Computed values

Task: estimate the r2SCAN+rVV10 result for SiH3 on an otherwise clean Ru(0001) surface (adsorbed without dissociation, 0.99/nm²) (remark: at best metastable, as a reacted form is lower in r2SCAN+rVV10).
Answer: deformation energy of the surface 0.22 eV, deformation energy of the adsorbate 1.47 eV, interaction energy between the deformed adsorbate and the deformed surface -5.44 eV, non-local van der Waals contribution to the adsorption energy -0.30 eV, ΔZPE of adsorption -0.07 eV and ω_max of the adsorbate (harmonic) 1557 cm-1

Task: estimate the PBEsol on rescaled r2SCAN geometries result for a freestanding 1.84-nm-thick (010)-oriented thin film of NiSi [Pnma] (slab of 11 atomic layers, ordered N adlayer (3.5 atoms/nm²) on the top surface, 300 K, transport along [100]) (remark: not checked against measurements).
Answer: ballistic conductance per unit width at E − EF = -0.2 eV 11.3 G₀/nm, ballistic conductance per unit width at E − EF = -0.1 eV 11.2 G₀/nm, ballistic conductance per unit width at E − EF = +0.1 eV 12.1 G₀/nm and ballistic conductance per unit width at E − EF = +0.2 eV 12.8 G₀/nm